Task: estimate the GGA-PBEsol result for a 2D slab of Bi2Te3 (+2% in-plane biaxial strain).
Answer: theoretical band gap 0.76 eV